Calculated properties

Task: estimate the DFT-PBE result for a neutral Na vacancy in NaAg2SbS4 (I-42m) (32-atom cell, from the pure elements) (remark: doubtful).
Answer: energy of formation 2.93 eV

When MgO (Fm-3m) is measured, the electron affinity is 1 eV.
Task: estimate the SCAN result for a (0 0 1)-oriented rock salt magnesium oxide surface (6.3 Å slab).
Answer: electron affinity χ 1.42 eV

Task: estimate the SevenNet-l3i5 (machine-learned potential) result for V substituting for Ti in TiSnSe4 (P-3m1) (under +1% of biaxial strain in the (0001) plane, 1 in 4) (remark: doubtful: it includes the strain energy of another functional's geometry).
Answer: substitution energy E_sub 1.59 eV

Task: estimate the rev-vdW-DF2 result for HfZrTiS6 (R3).
Answer: hole eff. mass (directional harmonic avg.) 0.653 m_0

Q: What does DFT-HSE06 give for LaY2ScO6 (No. 146) (remark: doubtful: it includes the strain energy of another functional's geometry)?
A: The ΔE_mix vs. R3 Y3ScO6 and R3 La3ScO6 is -8.378 meV/atom.

Task: estimate the r²SCAN+D3(BJ) result for an isolated sheet of tungsten trisulfide (WS3) (No. 130) (3-layer).
Answer: electron affinity χ 4.77 eV

Q: What does PW91 give for a (0001)-oriented Ru2Ir surface (No. 164) (6.6 Å slab)?
A: The average DOS within approximately ±0.2 eV of the Fermi level is 1.031 states/eV per atom.

Q: What does DFT-PBEsol give for ordered Si0.5Sn0.5 (No. 40)?
A: The average DOS within approximately ±0.2 eV of the Fermi level is 0.103 states/eV per atom.